Relaxed structures from a DFT study of these cases:
- a P vacancy with added H near the interface of pseudomorphic In0.5Ga0.5As on InP(001)
- a P vacancy near the interface of pseudomorphic In0.5Ga0.5As on InP(001)

They can include metastable forms and reference structures, such as a clean host or a free molecule. Learned potentials proposed many of the starting structures, and made any amorphous part.

A periodic cell (As56Ga24HIn72P39, charge -1, net moment 1 μB), relaxed in r2SCAN:
192
Lattice="11.8138 0 0 0 11.8138 0 0 0 35.5036" pbc="T T T"
As 10.272 1.549 0.757
As 4.367 1.552 0.759
As 1.525 4.318 0.759
As 7.43 4.317 0.757
As 4.364 7.456 0.755
As 10.273 7.458 0.758
As 1.523 10.222 0.755
As 7.432 10.226 0.759
Ga 2.95 2.942 2.236
Ga 8.856 2.941 2.234
In 5.903 5.895 2.2
In 11.811 5.895 2.201
Ga 2.949 8.847 2.233
Ga 8.857 8.848 2.236
In 5.904 11.802 2.201
In 11.811 11.8 2.2
As 1.595 1.454 3.687
As 7.503 1.453 3.688
As 4.298 4.442 3.688
As 10.206 4.44 3.686
As 1.596 7.36 3.687
As 7.502 7.36 3.687
As 4.298 10.347 3.684
As 10.206 10.348 3.688
In 5.905 2.954 5.145
In 11.812 2.955 5.146
In 5.904 8.862 5.145
In 11.812 8.86 5.145
Ga 2.952 0 5.168
Ga 8.858 0 5.171
Ga 2.95 5.908 5.172
Ga 8.859 5.907 5.169
As 4.314 1.482 6.625
As 10.22 1.484 6.626
As 1.582 4.439 6.63
As 7.491 4.436 6.625
As 4.312 7.392 6.628
As 10.221 7.389 6.627
As 1.584 10.345 6.624
As 7.489 10.344 6.627
In 0.001 0.014 8.108
In 5.907 0.015 8.114
Ga 2.954 2.966 8.091
Ga 8.859 2.967 8.092
In 0 5.924 8.117
In 5.908 5.92 8.107
Ga 2.951 8.877 8.092
Ga 8.859 8.872 8.09
As 1.594 1.504 9.565
As 7.5 1.507 9.569
As 4.31 4.44 9.563
As 10.212 4.44 9.57
As 1.591 7.422 9.572
As 7.5 7.41 9.565
As 4.306 10.349 9.569
As 10.215 10.347 9.562
Ga 2.952 0.028 11.036
Ga 8.866 0.025 11.029
Ga 2.959 5.937 11.025
Ga 8.858 5.932 11.036
In 0.003 2.978 11.053
In 5.909 2.983 11.058
In 5.906 8.882 11.051
In 11.81 8.895 11.063
As 4.311 1.499 12.511
As 10.229 1.486 12.508
As 1.587 4.49 12.493
As 7.491 4.482 12.518
As 4.322 7.39 12.509
As 10.22 7.395 12.509
As 1.583 10.397 12.518
As 7.499 10.381 12.496
Ga 2.953 3.017 13.948
Ga 2.947 8.884 13.945
In 5.914 0.033 13.998
In 0.01 0.057 14.044
Ga 8.873 2.992 13.951
In 0.007 5.946 14.017
In 5.912 5.948 14.044
Ga 8.854 8.893 13.955
As 7.511 1.548 15.425
As 10.221 4.442 15.447
As 4.304 10.338 15.414
As 10.228 10.322 15.438
As 1.588 1.626 15.457
As 4.285 4.457 15.471
As 1.602 7.451 15.453
As 7.52 7.457 15.475
Ga 8.873 0.033 16.843
Ga 2.961 0.076 16.808
In 5.916 3.002 16.937
Ga 2.912 5.944 16.946
Ga 8.924 5.97 16.919
In 0.022 3.095 17.037
In 5.87 8.888 16.961
In 11.794 8.858 16.985
As 4.372 1.409 18.325
As 10.276 1.422 18.326
As 7.459 4.58 18.346
As 1.554 10.525 18.267
As 7.458 10.466 18.316
As 4.319 7.34 18.43
As 1.477 4.715 18.544
As 10.401 7.219 18.479
In 8.867 8.845 19.839
In 0.003 0.026 19.919
In 5.971 0.073 19.925
In 2.941 2.978 19.878
In 8.884 2.998 19.897
In 3.004 9.09 19.909
In 5.899 5.914 19.979
In 0.184 6.177 20.539
H 1.746 8.679 21.127
P 10.351 10.298 21.325
P 1.481 1.49 21.391
P 7.435 1.516 21.399
P 4.456 4.363 21.389
P 10.358 4.381 21.431
P 7.409 7.394 21.395
P 4.56 10.403 21.403
In 0.052 8.572 22.501
In 2.741 5.883 22.625
In 2.936 11.76 22.841
In 8.875 11.753 22.834
In 5.899 2.907 22.896
In 11.795 2.9 22.915
In 8.857 5.851 22.873
In 5.898 8.806 22.884
P 4.336 7.282 24.219
P 1.425 10.153 24.162
P 4.412 1.415 24.343
P 1.489 4.377 24.344
P 10.374 7.344 24.289
P 7.395 10.29 24.333
P 10.326 1.391 24.351
P 7.37 4.389 24.356
In 2.932 8.792 25.722
In 0.014 11.659 25.718
In 2.941 2.896 25.814
In 8.855 2.897 25.809
In 5.84 5.875 25.755
In 11.808 5.853 25.782
In 8.885 8.796 25.778
In 5.903 11.756 25.801
P 1.454 1.366 27.238
P 7.361 7.329 27.242
P 4.404 10.264 27.244
P 7.37 1.424 27.287
P 4.416 4.388 27.283
P 10.334 4.381 27.278
P 1.472 7.338 27.265
P 10.341 10.274 27.276
In 11.811 2.874 28.718
In 2.938 5.867 28.749
In 8.839 5.86 28.733
In 0.002 8.802 28.748
In 5.896 8.808 28.724
In 2.945 11.748 28.735
In 8.863 11.761 28.744
In 5.897 2.913 28.75
P 4.409 1.434 30.221
P 10.325 1.437 30.232
P 1.467 4.362 30.215
P 7.379 4.382 30.235
P 10.315 7.342 30.224
P 4.417 7.35 30.23
P 1.475 10.28 30.237
P 7.376 10.28 30.219
In 2.945 2.911 31.719
In 8.857 2.915 31.724
In 5.899 5.871 31.688
In 11.803 5.856 31.674
In 2.951 8.82 31.731
In 8.852 8.82 31.72
In 5.901 11.774 31.678
In 11.811 11.772 31.688
P 1.462 1.42 33.194
P 7.368 1.419 33.188
P 4.425 4.417 33.188
P 10.334 4.418 33.194
P 1.458 7.319 33.185
P 7.369 7.328 33.194
P 4.431 10.329 33.193
P 10.332 10.324 33.189
In 5.902 2.926 34.644
In 11.81 2.926 34.649
In 5.904 8.835 34.649
In 11.809 8.829 34.642
In 2.947 5.878 34.696
In 8.856 5.881 34.7
In 2.951 11.788 34.7
In 8.856 11.787 34.697

A periodic cell (As56Ga24HIn72P39), relaxed in r2SCAN:
192
Lattice="11.8138 0 0 0 11.8138 0 0 0 35.5036" pbc="T T T"
As 4.379 1.577 0.761
As 10.284 1.576 0.762
As 1.537 4.344 0.762
As 7.442 4.343 0.762
As 4.376 7.482 0.761
As 10.287 7.485 0.759
As 1.536 10.25 0.761
As 7.444 10.252 0.762
In 0.002 0.006 2.205
In 5.909 0.007 2.206
Ga 2.957 2.961 2.24
Ga 8.862 2.96 2.24
In 0.003 5.914 2.205
In 5.909 5.913 2.205
Ga 2.956 8.866 2.239
Ga 8.864 8.867 2.239
As 1.603 1.467 3.69
As 7.51 1.467 3.691
As 4.306 4.456 3.692
As 10.213 4.455 3.69
As 1.603 7.374 3.691
As 7.51 7.374 3.69
As 4.305 10.361 3.69
As 10.213 10.362 3.692
In -0.001 2.961 5.146
In 5.907 2.961 5.147
In 0 8.867 5.147
In 5.905 8.867 5.147
Ga 2.953 0.007 5.173
Ga 8.86 0.008 5.173
Ga 2.953 5.916 5.174
Ga 8.861 5.914 5.173
As 4.318 1.485 6.629
As 10.223 1.487 6.631
As 1.586 4.439 6.629
As 7.494 4.438 6.63
As 4.314 7.395 6.633
As 10.226 7.392 6.631
As 1.586 10.345 6.63
As 7.493 10.346 6.629
In 5.905 0.009 8.111
In 11.81 0.008 8.109
Ga 2.951 2.962 8.09
Ga 8.857 2.963 8.095
In 0 5.914 8.113
In 5.904 5.915 8.108
Ga 2.947 8.871 8.097
Ga 8.857 8.869 8.09
As 1.592 1.495 9.566
As 7.498 1.495 9.574
As 4.307 4.431 9.568
As 10.213 4.433 9.572
As 1.59 7.402 9.578
As 7.499 7.402 9.567
As 4.306 10.342 9.572
As 10.21 10.339 9.568
Ga 2.945 0.014 11.031
Ga 8.854 0.007 11.034
In 11.81 2.961 11.049
Ga 2.957 5.918 11.032
Ga 8.854 5.92 11.031
In 5.902 8.868 11.049
In 5.898 2.963 11.053
In 11.793 8.866 11.055
As 4.305 1.478 12.515
As 10.222 1.467 12.51
As 1.58 4.464 12.503
As 7.487 4.461 12.508
As 4.329 7.37 12.516
As 10.196 7.385 12.525
As 1.583 10.356 12.499
As 7.487 10.359 12.513
Ga 8.852 2.966 13.939
Ga 2.947 8.862 13.938
In 5.891 0.002 14.006
Ga 2.942 2.984 13.952
In 5.929 5.926 14.037
In 11.809 5.93 14.004
Ga 8.823 8.867 13.984
In 11.805 11.806 14.005
As 1.598 1.511 15.425
As 7.497 1.519 15.424
As 10.198 4.428 15.431
As 1.595 7.432 15.443
As 4.295 10.296 15.437
As 4.293 4.44 15.457
As 7.482 7.44 15.537
As 10.209 10.295 15.454
Ga 8.833 11.806 16.849
In 11.783 2.947 16.897
In 5.903 2.975 16.922
Ga 8.903 5.929 16.926
Ga 2.961 5.966 16.909
Ga 2.948 11.808 16.856
In 0.019 8.879 16.975
In 5.784 8.841 17.051
As 4.392 1.353 18.32
As 10.213 1.417 18.318
As 1.571 4.476 18.307
As 7.448 10.409 18.346
As 7.408 4.582 18.352
As 1.55 10.464 18.375
As 10.391 7.258 18.467
As 4.133 7.394 18.561
In 11.777 0.055 19.895
In 2.968 2.897 19.874
In 8.79 2.961 19.886
In 5.855 5.981 19.936
In 8.885 8.862 19.913
In 5.903 11.783 19.943
In 0.076 5.693 20.035
In 2.553 8.909 20.308
P 4.466 4.364 21.348
P 1.472 1.489 21.394
P 7.367 1.478 21.394
P 10.29 4.337 21.432
H 1.41 6.032 21.443
P 7.379 7.416 21.396
P 4.418 10.334 21.405
P 10.367 10.343 21.368
In 0.375 8.925 22.514
In 2.871 5.698 22.79
In 8.859 11.786 22.848
In 3.007 0.049 22.883
In 11.788 2.89 22.904
In 5.951 2.968 22.9
In 8.914 5.966 22.856
In 5.871 8.854 22.87
P 10.554 7.476 24.125
P 4.306 7.33 24.22
P 7.421 4.483 24.328
P 7.386 10.311 24.326
P 1.509 10.375 24.318
P 10.301 1.439 24.363
P 4.474 1.507 24.369
P 1.439 4.365 24.384
In 8.978 8.843 25.692
In 8.859 2.973 25.818
In 5.866 5.926 25.753
In 11.806 5.959 25.766
In 2.944 8.857 25.778
In 0.002 11.796 25.809
In 5.936 11.801 25.819
In 2.977 2.94 25.855
P 7.419 7.398 27.181
P 1.477 1.461 27.293
P 7.394 1.482 27.291
P 4.446 4.453 27.289
P 10.354 4.461 27.26
P 1.483 7.387 27.277
P 4.439 10.319 27.264
P 10.349 10.318 27.276
In 0.009 2.973 28.748
In 8.847 5.919 28.726
In 5.953 8.857 28.715
In 5.916 2.96 28.764
In 2.961 5.922 28.766
In 0.01 8.855 28.764
In 2.965 11.796 28.76
In 8.876 11.809 28.755
P 4.429 1.484 30.231
P 10.345 1.493 30.225
P 1.491 4.431 30.236
P 7.4 4.434 30.23
P 4.457 7.406 30.217
P 10.324 7.389 30.225
P 1.49 10.325 30.241
P 7.4 10.329 30.228
In 0.009 0.008 31.693
In 5.915 0.001 31.69
In 2.959 2.955 31.735
In 8.871 2.959 31.729
In 5.916 5.914 31.694
In 11.812 5.912 31.691
In 2.976 8.861 31.73
In 8.868 8.863 31.735
P 1.477 1.459 33.198
P 7.385 1.459 33.189
P 4.443 4.459 33.192
P 10.348 4.457 33.197
P 1.48 7.365 33.186
P 7.384 7.366 33.198
P 4.446 10.366 33.197
P 10.35 10.367 33.193
In 0.009 8.866 34.648
In 2.96 0.005 34.707
In 8.866 0.006 34.704
In 0.005 2.958 34.656
In 5.913 2.958 34.651
In 2.957 5.911 34.703
In 8.866 5.912 34.708
In 5.913 8.865 34.657

A periodic cell (As56Ga24HIn72P39, charge +1, net moment 1 μB), relaxed in r2SCAN:
192
Lattice="11.8138 0 0 0 11.8138 0 0 0 35.5036" pbc="T T T"
As 4.376 1.568 0.768
As 10.283 1.569 0.768
As 1.533 4.335 0.769
As 7.442 4.335 0.768
As 4.376 7.476 0.768
As 10.283 7.474 0.768
As 1.535 10.241 0.768
As 7.441 10.242 0.768
In 0.003 0 2.205
In 5.91 0 2.206
Ga 2.956 2.954 2.241
Ga 8.863 2.953 2.241
In 0.003 5.906 2.207
In 5.91 5.907 2.205
Ga 2.957 8.861 2.242
Ga 8.863 8.86 2.241
As 1.604 1.461 3.685
As 7.511 1.461 3.686
As 10.213 4.449 3.686
As 4.306 4.45 3.685
As 1.604 7.368 3.685
As 7.511 7.368 3.685
As 4.306 10.357 3.686
As 10.213 10.357 3.685
In 0.003 2.957 5.134
In 5.909 2.957 5.132
In 0.003 8.864 5.132
In 5.91 8.864 5.133
Ga 2.956 0.005 5.161
Ga 8.863 0.003 5.161
Ga 2.956 5.911 5.161
Ga 8.862 5.91 5.161
As 4.319 1.485 6.613
As 10.227 1.483 6.613
As 1.59 4.435 6.613
As 7.496 4.434 6.612
As 4.319 7.391 6.613
As 10.227 7.391 6.612
As 1.59 10.342 6.611
As 7.497 10.341 6.614
In 0.002 0.006 8.083
In 5.909 0.008 8.082
Ga 2.956 2.962 8.066
Ga 8.861 2.96 8.065
In 0.001 5.914 8.082
In 5.909 5.914 8.082
Ga 2.956 8.87 8.064
Ga 8.864 8.867 8.066
As 1.598 1.493 9.54
As 7.504 1.493 9.541
As 4.311 4.434 9.543
As 10.217 4.432 9.54
As 1.596 7.404 9.539
As 7.505 7.398 9.541
As 4.311 10.34 9.541
As 10.22 10.338 9.543
Ga 2.956 0.014 10.992
Ga 8.862 0.01 10.991
In 0.001 2.963 11.006
In 5.909 2.964 11.01
Ga 2.953 5.923 10.988
Ga 8.861 5.915 10.992
In 0.003 8.871 11.014
In 5.911 8.872 11.005
As 4.319 1.475 12.472
As 10.224 1.475 12.469
As 1.586 4.464 12.463
As 7.499 4.454 12.474
As 4.32 7.384 12.466
As 10.223 7.378 12.472
As 1.591 10.369 12.472
As 7.497 10.364 12.469
Ga 2.953 2.979 13.887
Ga 8.858 2.958 13.904
Ga 2.966 8.884 13.896
Ga 8.859 8.872 13.898
In 5.912 0.014 13.96
In 11.811 0.015 13.959
In 5.904 5.918 13.953
In 11.808 5.913 13.96
As 1.606 1.535 15.387
As 7.51 1.517 15.409
As 4.311 4.405 15.397
As 10.208 4.405 15.409
As 1.606 7.43 15.378
As 7.493 7.436 15.397
As 4.314 10.327 15.405
As 10.206 10.321 15.397
Ga 2.967 0.038 16.813
Ga 8.862 0.01 16.834
Ga 8.822 5.906 16.803
Ga 2.988 5.957 16.79
In 11.806 2.942 16.896
In 5.91 2.965 16.904
In 0.04 8.908 16.865
In 5.905 8.885 16.918
As 4.37 1.399 18.338
As 10.27 1.375 18.347
As 1.612 4.523 18.3
As 7.436 4.544 18.343
As 4.348 7.307 18.329
As 10.236 7.355 18.259
As 7.465 10.446 18.345
As 1.563 10.474 18.295
In 11.565 5.657 19.643
In 2.962 2.945 19.927
In 8.818 2.927 19.887
In 5.872 5.925 19.933
In 2.827 8.806 19.905
In 8.857 8.866 19.917
In 0.015 11.79 19.923
In 5.891 11.801 19.936
P 1.473 1.477 21.391
P 7.366 1.482 21.415
P 10.332 4.39 21.419
P 4.346 4.502 21.427
P 7.365 7.403 21.387
P 10.46 10.206 21.405
P 4.408 10.277 21.36
H 1.437 7.266 22.479
In 2.981 11.796 22.837
In 8.905 11.759 22.843
In 0.019 2.918 22.898
In 5.872 2.982 22.893
In 8.835 5.919 22.857
In 5.897 8.874 22.876
In 2.87 5.958 23.003
In 0.108 8.744 22.978
P 10.335 1.448 24.337
P 4.427 1.46 24.34
P 7.389 4.428 24.342
P 7.398 10.33 24.334
P 1.451 4.395 24.397
P 10.334 7.335 24.363
P 4.438 7.4 24.369
P 1.528 10.326 24.351
In 8.859 2.933 25.826
In 5.913 5.888 25.838
In 8.861 8.857 25.833
In -0.001 11.789 25.824
In 5.922 11.81 25.822
In 2.969 2.92 25.854
In 11.796 5.876 25.879
In 2.976 8.864 25.877
P 1.474 1.447 27.301
P 7.386 1.466 27.302
P 4.434 4.419 27.305
P 10.321 4.399 27.322
P 1.477 7.371 27.307
P 7.387 7.372 27.298
P 4.456 10.345 27.316
P 10.343 10.323 27.3
In 0.003 2.93 28.792
In 5.913 2.943 28.79
In 2.956 5.896 28.794
In 8.855 5.895 28.798
In 0.004 8.848 28.793
In 5.919 8.852 28.793
In 2.96 11.804 28.8
In 8.866 11.804 28.788
P 4.428 1.48 30.26
P 10.333 1.47 30.262
P 1.484 4.408 30.254
P 7.387 4.412 30.263
P 4.43 7.384 30.255
P 10.332 7.381 30.256
P 1.486 10.318 30.259
P 7.398 10.321 30.259
In 0.003 5.897 31.717
In 5.907 5.9 31.723
In 0.005 11.803 31.724
In 5.912 11.806 31.72
In 2.957 2.947 31.764
In 8.864 2.945 31.763
In 2.958 8.851 31.762
In 8.866 8.852 31.765
P 1.473 1.447 33.212
P 7.38 1.447 33.213
P 4.437 4.449 33.214
P 10.346 4.447 33.211
P 1.473 7.352 33.209
P 7.38 7.354 33.212
P 4.439 10.355 33.21
P 10.347 10.353 33.215
In 0.004 2.949 34.667
In 5.91 2.949 34.668
In 2.955 5.903 34.723
In 8.864 5.903 34.721
In 0.005 8.854 34.668
In 5.91 8.857 34.667
In 2.958 11.809 34.721
In 8.864 11.809 34.722

A periodic cell (As56Ga24HIn72P39, charge +2), relaxed in r2SCAN:
192
Lattice="11.8138 0 0 0 11.8138 0 0 0 35.5036" pbc="T T T"
As 4.374 1.568 0.772
As 10.28 1.568 0.772
As 1.531 4.334 0.772
As 7.439 4.333 0.773
As 4.373 7.476 0.772
As 10.281 7.474 0.772
As 1.533 10.24 0.772
As 7.439 10.24 0.772
Ga 2.953 2.952 2.243
Ga 8.86 2.951 2.244
In -0.001 5.904 2.208
In 5.906 5.905 2.206
Ga 2.954 8.859 2.244
Ga 8.86 8.858 2.243
In 0 11.811 2.207
In 5.907 11.812 2.207
As 1.601 1.458 3.687
As 7.509 1.457 3.687
As 4.303 4.448 3.687
As 10.21 4.447 3.688
As 1.602 7.364 3.686
As 7.508 7.364 3.686
As 4.304 10.355 3.688
As 10.21 10.354 3.687
In 0 2.953 5.13
In 5.906 2.953 5.128
In 0 8.86 5.128
In 5.907 8.86 5.13
Ga 2.953 0.001 5.159
Ga 8.86 0 5.159
Ga 2.952 5.907 5.159
Ga 8.859 5.906 5.159
As 4.317 1.481 6.612
As 10.224 1.479 6.613
As 1.587 4.429 6.612
As 7.494 4.428 6.612
As 4.317 7.388 6.612
As 10.224 7.387 6.611
As 1.587 10.336 6.611
As 7.495 10.335 6.613
In -0.001 0 8.074
In 5.906 0.002 8.073
Ga 2.953 2.957 8.06
Ga 8.859 2.955 8.06
In 5.905 5.908 8.073
In 11.811 5.908 8.074
Ga 2.953 8.865 8.059
Ga 8.861 8.861 8.06
As 1.596 1.485 9.536
As 7.502 1.484 9.539
As 4.309 4.428 9.54
As 10.214 4.427 9.539
As 1.593 7.394 9.535
As 7.503 7.39 9.536
As 4.309 10.336 9.539
As 10.217 10.333 9.541
Ga 2.954 0.009 10.981
Ga 8.86 0.003 10.983
In 5.907 2.956 10.998
In 11.811 2.952 10.994
Ga 2.949 5.914 10.977
Ga 8.855 5.908 10.982
In 0.001 8.863 10.999
In 5.911 8.866 10.992
As 4.318 1.468 12.47
As 10.222 1.468 12.467
As 1.584 4.449 12.458
As 7.496 4.443 12.471
As 4.318 7.378 12.457
As 10.219 7.373 12.464
As 1.589 10.362 12.464
As 7.495 10.355 12.466
In 5.914 0.01 13.948
In 11.807 0.002 13.944
Ga 8.855 2.949 13.896
Ga 2.954 2.97 13.877
In 5.894 5.905 13.934
In 11.794 5.893 13.937
Ga 2.968 8.882 13.874
Ga 8.862 8.869 13.885
As 1.6 1.525 15.38
As 7.51 1.508 15.408
As 4.304 4.401 15.399
As 10.204 4.394 15.409
As 1.598 7.421 15.35
As 7.5 7.412 15.378
As 4.312 10.318 15.402
As 10.205 10.313 15.399
Ga 2.974 0.048 16.79
Ga 8.86 0.002 16.829
Ga 2.936 5.935 16.759
Ga 8.819 5.89 16.8
In 0.015 8.852 16.838
In 11.803 2.93 16.889
In 5.907 2.956 16.892
In 5.938 8.877 16.876
As 4.369 1.392 18.337
As 10.271 1.363 18.347
As 1.598 4.518 18.309
As 7.433 4.529 18.341
As 4.388 7.238 18.302
As 10.226 7.335 18.274
As 7.463 10.439 18.345
As 1.495 10.494 18.267
In 11.511 5.593 19.641
In 3.271 9.172 19.565
In 5.938 0.035 19.936
In 2.966 2.945 19.922
In 8.816 2.914 19.886
In 8.859 8.869 19.919
In 5.91 5.897 19.973
In 11.806 11.811 19.97
P 1.471 1.496 21.396
P 7.378 1.492 21.439
P 10.306 4.366 21.438
P 4.35 4.492 21.427
P 7.38 7.404 21.396
P 10.452 10.202 21.419
P 4.462 10.336 21.426
H 1.475 7.365 22.306
In 2.94 0.015 22.876
In 0.013 2.923 22.921
In 5.869 2.985 22.916
In 8.836 5.915 22.882
In 5.927 8.841 22.915
In 8.909 11.758 22.87
In 2.878 5.969 22.979
In 0.098 8.748 22.993
P 4.424 1.466 24.354
P 10.334 1.451 24.353
P 1.45 4.428 24.381
P 7.384 4.431 24.357
P 10.339 7.335 24.371
P 4.423 7.401 24.375
P 1.516 10.325 24.365
P 7.398 10.335 24.35
In 8.855 2.937 25.847
In 5.917 11.812 25.846
In 11.809 11.796 25.85
In 2.963 2.943 25.859
In 5.906 5.892 25.857
In 11.797 5.882 25.901
In 2.972 8.87 25.898
In 8.866 8.86 25.852
P 1.475 1.463 27.302
P 7.383 1.469 27.312
P 4.429 4.425 27.315
P 10.321 4.403 27.329
P 1.476 7.376 27.32
P 7.386 7.377 27.302
P 4.452 10.348 27.328
P 10.342 10.326 27.314
In 2.956 0 28.811
In 0 2.934 28.808
In 5.908 2.946 28.805
In 2.953 5.901 28.813
In 8.852 5.898 28.811
In 0.002 8.852 28.812
In 5.918 8.854 28.808
In 8.861 11.807 28.805
P 4.425 1.483 30.268
P 10.331 1.473 30.268
P 1.481 4.411 30.263
P 7.385 4.415 30.268
P 4.429 7.387 30.263
P 10.328 7.384 30.264
P 1.484 10.325 30.264
P 7.395 10.323 30.268
In -0.001 5.899 31.729
In 5.905 5.902 31.735
In 0.001 11.805 31.735
In 5.908 11.808 31.731
In 2.953 2.95 31.777
In 8.861 2.947 31.773
In 2.956 8.856 31.772
In 8.863 8.854 31.777
P 1.471 1.448 33.218
P 7.378 1.448 33.218
P 10.342 4.449 33.217
P 4.435 4.45 33.221
P 1.471 7.354 33.214
P 7.378 7.355 33.218
P 4.437 10.357 33.217
P 10.344 10.354 33.221
In 0 2.949 34.674
In 5.907 2.949 34.674
In 2.952 5.904 34.729
In 8.861 5.902 34.729
In 0.002 8.854 34.674
In 5.907 8.857 34.674
In 2.954 11.81 34.729
In 8.861 11.81 34.729

A periodic cell (As56Ga24HIn72P39, charge +2), relaxed in r2SCAN:
192
Lattice="11.8138 0 0 0 11.8138 0 0 0 35.5036" pbc="T T T"
As 4.371 1.571 0.774
As 10.278 1.571 0.774
As 1.53 4.337 0.774
As 7.436 4.336 0.774
As 4.371 7.478 0.774
As 10.279 7.478 0.773
As 1.53 10.243 0.773
As 7.437 10.244 0.774
In 5.904 0.001 2.209
In 11.811 0 2.209
Ga 2.95 2.954 2.245
Ga 8.857 2.954 2.245
In 5.904 5.907 2.209
In 11.811 5.907 2.209
Ga 2.95 8.861 2.245
Ga 8.857 8.861 2.245
As 1.599 1.46 3.689
As 7.506 1.46 3.689
As 10.208 4.45 3.689
As 4.301 4.45 3.689
As 1.599 7.367 3.688
As 7.506 7.367 3.689
As 4.301 10.357 3.689
As 10.208 10.357 3.689
In 5.904 2.955 5.131
In 11.81 2.955 5.132
In 5.904 8.862 5.132
In 11.811 8.862 5.131
Ga 2.95 0.002 5.161
Ga 8.857 0.002 5.161
Ga 2.95 5.909 5.161
Ga 8.857 5.909 5.161
As 4.314 1.482 6.614
As 10.221 1.482 6.615
As 1.584 4.431 6.615
As 7.491 4.43 6.614
As 4.314 7.389 6.615
As 10.221 7.389 6.613
As 1.585 10.338 6.613
As 7.492 10.338 6.615
In 5.903 0.004 8.077
In 11.81 0.002 8.076
Ga 2.95 2.958 8.062
Ga 8.856 2.957 8.063
In 5.903 5.91 8.076
In 11.808 5.91 8.077
Ga 2.95 8.866 8.062
Ga 8.858 8.864 8.062
As 1.593 1.487 9.538
As 7.499 1.487 9.542
As 4.307 4.428 9.541
As 10.211 4.429 9.542
As 1.591 7.396 9.54
As 7.5 7.392 9.538
As 4.306 10.338 9.542
As 10.213 10.336 9.542
Ga 2.95 0.01 10.984
Ga 8.857 0.006 10.986
In 5.904 2.958 11.002
In 11.809 2.955 10.997
Ga 2.948 5.914 10.979
Ga 8.853 5.911 10.985
In 5.907 8.867 10.995
In 11.809 8.867 11.002
As 4.314 1.47 12.473
As 10.22 1.471 12.47
As 7.493 4.447 12.473
As 1.584 4.45 12.46
As 4.316 7.378 12.46
As 10.215 7.378 12.468
As 1.583 10.365 12.468
As 7.491 10.357 12.469
Ga 2.951 2.971 13.883
Ga 8.855 2.955 13.897
In 5.895 5.91 13.94
In 11.798 5.902 13.937
Ga 2.961 8.88 13.876
Ga 8.857 8.873 13.89
In 5.908 0.01 13.951
In 11.805 0.009 13.951
As 1.596 1.532 15.39
As 7.507 1.514 15.404
As 4.301 4.406 15.402
As 10.208 4.405 15.406
As 1.599 7.423 15.362
As 7.498 7.418 15.388
As 4.302 10.316 15.399
As 10.203 10.318 15.401
Ga 2.964 0.04 16.791
Ga 8.856 0.01 16.826
Ga 2.937 5.933 16.773
Ga 8.831 5.901 16.803
In 0.011 8.857 16.845
In 5.906 2.96 16.89
In 11.805 2.955 16.896
In 5.919 8.876 16.88
As 4.367 1.386 18.325
As 10.269 1.382 18.334
As 1.592 4.539 18.334
As 7.442 4.533 18.329
As 4.376 7.243 18.323
As 10.228 7.345 18.288
As 7.446 10.447 18.33
As 1.487 10.497 18.279
In 3.223 9.149 19.609
In 11.554 5.671 19.708
In 5.926 0.03 19.932
In 2.947 2.916 19.904
In 8.832 2.935 19.882
In 8.849 8.897 19.908
In 11.783 0.011 19.962
In 5.946 5.918 19.958
P 1.472 1.481 21.4
P 7.396 1.482 21.415
P 4.454 4.391 21.373
P 10.314 4.381 21.445
P 7.401 7.407 21.4
P 4.457 10.336 21.432
P 10.379 10.277 21.411
H 1.084 7.686 21.765
In 0.071 8.761 22.832
In 2.933 0 22.898
In 0.008 2.912 22.905
In 5.931 2.925 22.926
In 8.853 5.922 22.905
In 5.944 8.849 22.899
In 8.889 11.782 22.88
In 3.189 5.659 23.136
P 10.36 7.383 24.341
P 1.468 10.296 24.323
P 4.422 1.463 24.361
P 10.331 1.461 24.361
P 1.439 4.41 24.394
P 7.388 4.433 24.365
P 4.445 7.414 24.386
P 7.39 10.342 24.359
In 8.878 8.864 25.837
In 11.809 11.78 25.829
In 2.96 2.918 25.888
In 8.861 2.946 25.857
In 5.933 5.897 25.886
In 11.792 5.929 25.883
In 2.926 8.876 25.877
In 5.909 11.809 25.856
P 1.461 1.444 27.308
P 7.382 1.472 27.313
P 4.429 4.427 27.317
P 10.336 4.422 27.317
P 1.476 7.38 27.329
P 7.402 7.392 27.311
P 4.433 10.335 27.314
P 10.34 10.331 27.314
In -0.001 2.941 28.802
In 5.91 2.947 28.808
In 2.955 5.901 28.819
In 8.862 5.902 28.813
In 5.91 8.858 28.804
In 11.81 8.86 28.814
In 2.955 11.806 28.812
In 8.861 11.81 28.805
P 4.423 1.483 30.265
P 10.329 1.48 30.265
P 1.48 4.412 30.263
P 7.387 4.42 30.266
P 4.428 7.391 30.265
P 10.329 7.389 30.27
P 1.481 10.326 30.27
P 7.39 10.327 30.264
In -0.001 5.901 31.732
In 5.907 5.905 31.735
In 5.906 11.811 31.731
In 11.812 11.813 31.735
In 2.952 2.95 31.776
In 8.86 2.951 31.774
In 2.954 8.857 31.776
In 8.858 8.859 31.776
P 1.469 1.452 33.22
P 7.375 1.452 33.218
P 4.434 4.453 33.219
P 10.341 4.452 33.219
P 1.47 7.356 33.217
P 7.376 7.359 33.22
P 4.435 10.36 33.218
P 10.341 10.36 33.219
In 2.952 -0.001 34.73
In 8.858 0 34.73
In 5.905 2.952 34.675
In 11.812 2.953 34.676
In 2.951 5.906 34.731
In 8.859 5.906 34.73
In 5.905 8.86 34.676
In 11.812 8.858 34.674
